Simulation summary

## zinc-blende ZnS (F-43m), P on S's site, net spin 0 μB at charge +1 and 1 μB at charge 0
HSE06 results
mass-weighted displacement ΔQ between charge states +1 and 0: 10.20 amu^½ Å
largest shift in atomic position between the relaxed +1 and 0 charge states: 0.84 Å

## H interstitial in amorphous In-Zn-O (In:Zn = 5:1), 174-atom supercell, sample 3
HSE06 (relaxed in HSE06) + transition-state theory with r2SCAN prefactors results
remark: a learned potential made the glass; the activation energy is too high, to judge by measurements; corrected for the glass's own relaxation
log₁₀(D / cm² s⁻¹) at 400 °C for E<sub>F</sub> = E<sub>CBM</sub>, including trapping at q = -1: -9.3

## am-Ga<sub>2</sub>O<sub>3</sub>, O atom (bonded to 3 Ga; 3.68 Å from the defect) at interstitial H (charge +1; as a hydroxyl; nearest metals Ga at 2.3 Å, Ga at 2.4 Å, Ga at 2.4 Å, Ga at 2.5 Å and Ga at 2.9 Å)
HSE06 on r2SCAN geometries results
remark: such values missed their lab check; a learned potential made the glass
NQCC C_Q for ¹⁷O: 5.36 MHz

## amorphous Ga-Zn oxide (Ga:Zn = 2:1), Zn atom (with a share of the trapped electrons; neighbours O at 1.89, 1.98 and 2.48 Å; nearest metal Ga at 2.30 Å; 4.29 Å from the defect) at an O vacancy holding one H (charge -1; as H on metal; the missing O was bonded to 3 Ga; nearest metals Ga at 1.5 Å, Ga at 2.0 Å, Zn at 2.7 Å, Ga at 2.8 Å and Zn at 3.4 Å)
r2SCAN ΔSCF results
remark: not checked against measurements; a learned potential made the glass; metals trap two of the electrons; without the cell's charged background, about 0.2 eV higher per unit of positive charge
E<sub>B</sub>(Zn 2p) − ⟨E<sub>B</sub>(Zn 2p, defect-free film)⟩: -0.40 eV

## tetragonal strontium titanate (I4/mcm, No. 140), point defect Mo<sub>Ti</sub>, spin magnetic moments of 1 and 2 μB in charge states +1 and 0, respectively
r2SCAN + one-dimensional multiphonon theory with HSE06 coupling results
remark: the carrier changes its orbital on the way; depends on the cell's size; may include a distortion of the host itself; such values missed their lab check badly, and real capture can be far faster
direct multiphonon electron capture cross-section at 300 K, charge state +1: 4.8e-15 cm²

## amorphous Nb2O5, one triplet O2 molecule, at one cell's bottleneck, in a ring of 8 Nb and 8 O atoms, centred 1.94 Å from the nearest atom of the undisturbed glass, closest contact O to O 2.37 Å
r2SCAN+rVV10 results
remark: not checked against measurements; a learned potential made the glass; bonds of the glass change; the search can miss sites where the gas takes an electron or reacts; a lower path may be missing; counted from a lower form of the glass
migration energy E<sub>m</sub> (deepest site to the peak of the lowest-barrier path across the glass): 1.94 eV

## TaSi2 (P6222), dissolved In, rich limits set by the pure elements or spontaneous vacancies, ignoring other compounds
RPBE on r2SCAN geometries results
remark: the same calculation in r2SCAN missed its lab check
equilibrium activation energy for diffusion by the Si vacancy mechanism, relative to its most stable site (Ta-rich limit): 1.82 eV
Q (V_Si mechanism, equilibrium, Si-rich, from the most stable site): 2.48 eV

## adsorbed CHOH on Ru(0001) with preadsorbed F at 11.8 atoms/nm², surface cell area 1.02 nm²
r2SCAN+rVV10//rev-vdW-DF2 results
remark: the same calculation in rev-vdW-DF2 missed its lab check on clean surfaces; an adsorbed state may be short-lived
shift in adsorption energy vs. the clean surface (positive if weaker): 0.12 eV

## RhSi (rhodium silicide) (Pnma, No. 62), point defect Be<sub>Si</sub>, rich limits from the elemental reference phases or the onset of spontaneous vacancy formation, neglecting secondary compound phases
RPBE on r2SCAN geometries results
remark: not checked against measurements
solution energy of Be under Rh-rich conditions, relative to bulk Be: -0.54 eV
solution energy of Be under Si-rich conditions, relative to bulk Be: 1.04 eV

## a shorted capacitor of polar (Pca21) HfO2 (001) between W(110) electrodes, 8 cation planes thick, bcc W strained to fit the film, abrupt single-domain model, polarization counted from cubic fluorite, with 1/2 O added for each outermost cation at its top interface, polarized toward the top interface
r2SCAN+rVV10 results
remark: not checked against measurements
zero-field OOP polarization of the mid-film geometry (ref. cubic fluorite): 57.0 μC/cm2
electric displacement field at the center of the film: 57.7 μC/cm2
out-of-plane strain ε<sub>zz</sub> in the middle of the film (vs. bulk at the same in-plane lattice constants): -0.1 %
avg. out-of-plane polar cation–anion offset (bulk): 0.29 Å

## amorphous indium-zinc oxide (1:3 In:Zn), Zn atom (bonded to 4 O; 2.79 Å from the defect) at interstitial H (charge +1; as a hydroxyl; nearest metals Zn at 2.2 Å, Zn at 2.5 Å, In at 2.7 Å, In at 2.8 Å and Zn at 2.8 Å)
LAK on r2SCAN geometries results
remark: such values missed their lab check; a learned potential made the glass
⁶⁷Zn NQCC (C_Q): -16.4 MHz

## amorphous gallium-zinc oxide (1:2 Ga:Zn), O atom (bonded to 1 Ga and 3 Zn; 2.63 Å from the defect) at an O vacancy holding one H (charge -1; as H on metal; the missing O was bonded to 2 Ga and 1 Zn; nearest metals Zn at 1.8 Å, Ga at 1.9 Å, Ga at 2.1 Å, Zn at 2.7 Å and Ga at 3.4 Å)
HSE06 on r2SCAN geometries results
remark: such values missed their lab check; a learned potential made the glass; metals trap two of the electrons, and in HSE06 such forms are almost never as stable as charge +1
NQCC C_Q for ¹⁷O: -1.54 MHz

## SiO<sub>2</sub> on strained Si<sub>0.75</sub>Ge<sub>0.25</sub>(001) lattice-matched in plane to Si, Ge atom (bonded to 3 Si at 2.42 to 2.59 Å and 1 Ge at 2.43 Å; 3.6 Å from the defect's centre; 6.5 Å into the Si0.75Ge0.25 from the other interface) at a Si vacancy (charge -1; spin moment 1 μB; 8.9 Å into the Si0.75Ge0.25 from the interface) in a stack
HSE06 results
remark: one small model of the interface; the alloy is an ordered stand-in
ground-state intrinsic atomic orbital (IAO) charge on the germanium atom: -0.12 e

## ordered Hf<sub>0.5</sub>Zr<sub>0.5</sub>O<sub>2</sub> (Pc, No. 7), W<sub>Hf</sub>-C<sub>O</sub>, polar ortho. phase, Hf and Zr (001) planes stacked alternately, O site of coordination number 4, net charge -2, C1 defect symmetry
PBEsol at r2SCAN's lattice results
length of the defect's C-W bond: 1.876 Å

## single aluminum adatom on a bare MgO(100) surface
transition-state theory on r2SCAN+rVV10 results
remark: this method missed its lab check on barriers
hopping rate per path in the easiest direction at 25 °C: 50000 s⁻¹
hopping rate per path in the easiest direction at 100 °C: 1.9e+06 s⁻¹
hopping rate per path in the easiest direction at 250 °C: 1.2e+08 s⁻¹
hopping rate per path in the easiest direction at 400 °C: 1.2e+09 s⁻¹

## clean InAs(001) beta2(2x4), reaction Ga(C2H5)3(g) → Ga(C2H5)2* + C2H5* (dissociative adsorption) at the two atoms of one dimer (bare As and bare As), one of the top dimers, in-plane cell area 2.96 nm²
transition-state theory on r2SCAN+rVV10 results
remark: this method missed its lab check on barriers
log10 of the rate coefficient in s⁻¹ for crossing the barrier out of the adsorbed state at 400 °C: 4.3
log10 of the rate coefficient in s⁻¹ for crossing the barrier out of the adsorbed state at 550 °C: 5.8
log10 of the rate coefficient in s⁻¹ for crossing the barrier out of the adsorbed state at 700 °C: 6.9

## β-Si<sub>3</sub>N<sub>4</sub>(0001) surface terminated with 6.0 NH<sub>2</sub> and 6.0 NH per nm², band of the Si-N stretch of NH2 bonded to Si (mixed with the bend of NH bonded to two Si; motion of the slab's own bonds; 2 modes per cell) at the reacting site after the step N-HfCl3* + NH3 → N-HfCl2(NH2)* + HCl (earlier: HfCl4 binds at N-H and loses Cl as HCl), cell area 1.5 nm²
PBEsol results
remark: such values missed their lab check in r2SCAN+rVV10; the product may have lower forms
intensity-weighted band centre (harmonic): 832 1/cm

## hexagonal La2O3 (P-3m1), Al on La's site next to a vacancy of O, charge -2, spin 1, on the O site with 4 La at a mean 2.39 Å, about C1 symmetry, nucleus: La with 6 O at 2.38 to 2.84 Å, with the most spin
DD-PBE0 on HSE06 geometries results
remark: hardly checked against measurements for such a metal; the ground state is unsure; probably depends on the cell's size; the orbital term is left out, and may be large; the isotropic part lacks core polarization
¹³⁹La Fermi contact hyperfine coupling: 36.5 MHz
anisotropic ¹³⁹La hyperfine coupling constant b (A∥ = a + 2b): 7.16 MHz

## 3C-silicon carbide, point defect F<sub>C</sub>, spin magnetic moments of 0 and 1 μB in charge states +3 and +2, respectively
DD-r2SCAN results
remark: such barriers missed their lab check, and real ones can be far lower
nonradiative electron capture barrier in the Marcus approximation, charge state +3 before capture: 1.60 eV
classical hole-capture energy barrier from the crossing of the configuration-coordinate curves, initial charge +2: 0.92 eV
Marcus-theory energy barrier to hole capture, initial charge +2: 1.53 eV

## cleavage reaction N<sub>2</sub>H<sub>4</sub>(a) → 2 NH<sub>2</sub>(a) on the CH<sub>2</sub>CHCH<sub>2</sub>-covered Mo(321) facet (2.7 CH<sub>2</sub>CHCH<sub>2</sub> per square nanometre), surface cell area 1.11 nm²
harmonic transition-state theory on optB88-vdW//rev-vdW-DF2 results
remark: the same calculation in rev-vdW-DF2 missed its lab check on clean surfaces' barriers; any barrier to entering the layer is left out
log10 of the reactive sticking coefficient at 300 °C, neglecting site blocking by the layer: 0.0

## clean GaN(10-10), W atom (in F5W; bonded to 5 F, and to N of the surface) of the adsorbed product of the step WF6 → WF5* + F*, adsorbate coverage of 1.01 per nm²
r2SCAN ΔSCF on r2SCAN+rVV10 geometries results
remark: not checked against measurements; the product may have lower forms; less sure, as electrons probably drifted into a level that the hole pulls down; less sure for a transition metal in a compound
E<sub>B</sub>(W 4f7/2) − E<sub>B</sub>(W 4f7/2 of W bonded to 6 F in gas-phase WF<sub>6</sub>): -4.66 eV
W 4f7/2 BE shift due to final-state effects, referenced to W with 6 bonded F neighbors in WF<sub>6</sub> vapor: -3.11 eV

## amorphous phase of In-Ga-Zn-O with 1:2:1 cation stoichiometry, 12 O atoms (those within 4 Å of the defect) at interstitial H (charge -1; as H on metal; nearest metals Zn at 1.6 Å, Ga at 1.8 Å, Ga at 2.6 Å, Ga at 3.2 Å and In at 3.2 Å)
r2SCAN results
remark: not checked against measurements; a learned potential made the glass; usually not the lowest form at this charge; includes a lasting rearrangement of the glass; without the cell's charged background, about 0.2 eV higher per unit of positive charge
average initial-state O 1s BE shift vs. the same atoms in the defect-free cell: -0.23 eV

## amorphous Ga-Zn oxide (Ga:Zn = 5:1), O atom (bonded to 3 Ga; 2.91 Å from the defect) at interstitial H (charge -1; as H on metal; nearest metals Ga at 1.5 Å, Ga at 2.5 Å, Ga at 2.8 Å, Ga at 2.9 Å and Ga at 2.9 Å)
r2SCAN results
remark: such values missed their lab check; a learned potential made the glass; usually not the lowest form at this charge; includes a lasting rearrangement of the glass
NQCC C_Q for ¹⁷O: 5.31 MHz
electric-field-gradient (EFG) asymmetry η: 0.37

## wurtzite ZnO (P63mc), B on O's site, with the pure elements as reservoirs
r2SCAN with HSE06 band edges results
remark: an unsure finite-size correction; not checked against measurements
formation energy ΔE<sub>f</sub> with the Fermi level at the center of the bandgap: 2.71 eV
lowest-formation-energy charge state at midgap: 3 e

## Al(MeCp) adsorbed on Al-terminated D023-ZrAl3(110)
rev-vdW-DF2 results
adsorption-induced change in zero-point energy: 0.03 eV
Bader charge on the adsorbate (net): 0.02 e
adsorption-induced work function change at a coverage of one adsorbate per 1.47 nm²: -0.52 eV
highest-frequency harmonic mode of the adsorbate: 3147 1/cm

## Os (osmium) (P6<sub>3</sub>/mmc, No. 194), Ca dissolved
r2SCAN results
remark: this method missed its lab check on differences between solutes
equilibrium E<sub>a</sub> for diffusion via vacancies, from the ground-state site: 5.45 eV

## reaction of S(O)<sub>2</sub>(OH)(OOH) with Si(OH)(GeH<sub>3</sub>)<sub>3</sub> in water to give H<sub>2</sub>SO<sub>4</sub> and Si(OH)(GeH<sub>3</sub>)<sub>2</sub>(OGeH<sub>3</sub>), 1 mol dm⁻³ in pure water, undissociated forms, no explicit solvent
LC-ωPBE-D3(BJ)/SMD//B3LYP-D4 results
remark: checked against only a few measurements
Gibbs free energy change for the reaction at 25 °C: -464.9 kJ/mol

## amorphous phase of In-Ga-Zn-O with 3:1:1 cation stoichiometry, O atom (bonded to 4 In; 3.26 Å from the defect) at an O vacancy holding two H (charge +2; as one H on metal and a hydroxyl; the missing O was bonded to 4 In; nearest metals In at 2.1 Å, In at 2.5 Å, In at 2.6 Å, In at 3.1 Å and In at 3.7 Å)
r2SCAN results
remark: such values missed their lab check; a learned potential made the glass; the sign means little, as η is near 1
NQCC C_Q for ¹⁷O: -1.72 MHz
electric-field-gradient (EFG) asymmetry η: 0.94

## diamond(111), with one H on each top C atom, after adsorbing 9.1 O per nm², removal of one surface atom as CO2(g), 0.88 nm² cell
RPBE//r2SCAN+rVV10 results
remark: not checked against measurements; an upper bound
lowest-energy removal cost among the sites examined, any ligands taken off the surface: 2.73 eV

## clean (-111)-oriented monoclinic HfO<sub>2</sub> surface, surface Hf atom (bonded to 7 O, and to S of the adsorbate; 1.5 Å below the adsorbate-free surface's top heavy atom) beside reacted MeSH (split into CH3S (on Hf) and H (on O)), adsorbate coverage of 0.76 per nm²
HSE06 ΔSCF on r2SCAN+rVV10 geometries results
remark: its lab check passed, but had no case like this; other products may be lower; less sure for a transition metal in a compound
Hf 4f7/2 core-level shift with respect to the substrate line: 0.10 eV

## zinc blende GaN with Li on 8.33% of the cation sites and P on 8.33% of the cation sites, stress-free, one quasi-random Ga40Li4P4N48 cell
HSE06 on r2SCAN+rVV10 geometries results
remark: not checked against measurements
ΔE vs. wurtzite (B4): -57.2 meV per formula unit

## clean, distorted cubic TaN(100) surface, Cl atom (bonded to Si, and to Ta of the surface; one of 3 alike) of intact adsorbed SiHCl3, adsorbate coverage of 0.65 per nm²
PBEsol ΔSCF on r2SCAN+rVV10 geometries results
remark: its lab check passed, but had no case like this; the thin slab distorts; the surface is metastable, as it has a lower form; partly dissociated, with a bond stretched by over 18%; the slab is probably too thin, so it may be 0.4 eV off; at best metastable, as a reacted form is lower
Cl 2p3/2 BE (vs. E<sub>F</sub>, one-point calibration to experiment): 199.32 eV